Computed values

crystal; system; method; remark; mean bond length from Ni to the ligand's O [Å]; mean bond length from Ni to the ligand's OH [Å]; mean bond length from Ni to water [Å]; number of hydrogen bonds donated to the outer waters; number of hydrogen bonds accepted from the outer waters
[Ni(H2O2)(O2)(H2O)4]⁺(aq); "octahedral, quartet, ligand bound by 1 O and 1 OH, protonated at O and coordinated O; ligand, in any protonation state: peroxide"; B3LYP-D4/C-PCM with 12 explicit outer waters; a ligand is largely a radical, so the oxidation state is only formal; 2.085; 2.114; 2.090; 9; 4